Calculated properties

1. BiCl3, sheet: r²SCAN ionization potential (IP) 8.01 eV
2. AgBP2S6, sheet, +1.5% biaxial strain in its plane: r²SCAN+rVV10 ionization potential (IP) 5.99 eV
3. BiSb3Se3Te3, 2D form: PBEsol ionization potential (IP) 5.14 eV
4. MoZrTaS6, 2D form, lattice fixed to that of MoZrTaSe6: r²SCAN ionization potential (IP) 5.86 eV
5. GaAsP2, 2D form, uniaxial Δa/a_0 = +1.5%, with a the shortest lattice vector: PBE (remark: doubtful) ionization potential (IP) 5.68 eV
6. GeBi2Te4, sheet, +0.5% uniaxial strain in its plane, at right angles to a shortest lattice vector: HSE06@PBE (remark: doubtful) ionization potential (IP) 4.86 eV
7. ordered SnS0.75Se0.25, 2D form: r²SCAN+rVV10 (remark: doubtful) ionization potential (IP) 4.47 eV
8. In2SeS, sheet: r²SCAN (remark: doubtful) ionization potential (IP) 6.48 eV
9. SnGeSe2, sheet, +2% uniaxial strain along a shortest lattice vector, other dimensions held: LDA (remark: doubtful: the k-points may have missed a band edge, or a crossing of bands) ionization potential (IP) 4.89 eV
10. ordered AlSe0.5S0.5, 2D form, +3% in-plane biaxial strain: revPBE ionization potential (IP) 5.58 eV
11. MoSeTe, sheet: PW91 (remark: doubtful) ionization potential (IP) 4.79 eV
12. WMoSe4, sheet, +1% biaxial strain in its plane: PBE+SOC ionization potential (IP) 5.13 eV
13. InS, sheet, +0.8% biaxial strain in its plane: PBEsol ionization potential (IP) 6.37 eV
14. gallium germanium telluride, 2D form: HSE06+D3(BJ) ionization potential (IP) 5.35 eV
15. W3S4Se2, 2D form, uniaxial Δa/a_0 = +3%, with a the shortest lattice vector: PBEsol (remark: doubtful) ionization potential (IP) 5.31 eV
16. InGaTe2, sheet: PBE (remark: doubtful) ionization potential (IP) 5.36 eV